Crystal & Space group & Case & Method & Remark & Formation energy from the elements [eV per atom] & lab value \\
\hline
Bi3As5O12 & P1 & - & r²SCAN+D3(BJ) & doubtful: it includes the strain energy of another functional's geometry & -1.3 & - \\
tetragonal Ir2ZnB2 & I4/mmm, #139 & - & DFT (PBE) & - & -0.3 & - \\
orthorhombic TaNiSi2 & Pmn2_1, #31 & - & PET-OMat-S (machine-learned potential) & - & -0.3 & - \\
monoclinic HFeO2 & C2/c, #15 & - & DFT-LDA & doubtful: it includes the strain energy of another functional's geometry & -1.5 & Fe2O3(H2O) (phase not stated): formation enthalpy = -1118.8 kJ/mol (298 K) \\
rhombohedral Re2Co4TlGa & R-3m, #166 & - & DFT (PBE) & not the ground state & 0.4 & - \\
trigonal ordered Ga0.5Al0.5N & P3m1, #156 & - & DFT (PBE) & doubtful: it includes the strain energy of another functional's geometry & -0.8 & - \\
CoBiSbTe4 & - & 2D form & DFT (PBEsol) & - & 0.0 & - \\
hexagonal Na6CS & P-6m2, #187 & - & DFT (PBEsol) & - & 0.2 & - \\